Computed values

Compound, Case, Functional, Remark, "χ (bulk CBM, two-surface average) [eV]"
M-phase (P21/c) HfO2 (010) film with 6 layers of metal ions and vacuum on both sides, "exchange of one O for 2 Cl on both faces, 1 per face per 26 Å² cell", r2SCAN+rVV10, not checked against measurements; the k-mesh can miss a band edge, 4.05